- SnZn4S3Se2 [R3m]: LAK (remark: doubtful: it includes the strain energy of another functional's geometry) E_form -0.81 eV per atom
- Cd5HgS3Te3 [#156]: MACE-MPA-0 (machine-learned potential) E_form -0.45 eV per atom
- PtNi3Al4 [#6]: AM05 E_form -0.68 eV per atom
- H2SnMoO6 [#148]: r2SCAN E_form -1.38 eV per atom
- NbAs2 [C2/m], started as C2: PBE E_form -0.54 eV per atom
- BeSiCTe, nanosheet: PET-MAD-S 1.6 (machine-learned potential) E_form 0.55 eV per atom
- Er6MnSi2S14 [#143]: PBE E_form -1.87 eV per atom
- Ge3Si [#186]: PBEsol E_form 0.02 eV per atom